Computed values

tetragonal La<sub>4</sub>AgIn<sub>3</sub> (P4/mmm, no. 123) by r2SCAN -> mean Bader charge (La) 1.19 e, mean Bader charge (Ag) -1.19 e, mean Bader charge (In) -1.20 e
LaAgAu (Immm) by r2SCAN -> absorption of a small sphere in water (400 to 700 nm) 36 μm²/μm³, absorption of a small sphere in water (700 to 1350 nm) 4.0 μm²/μm³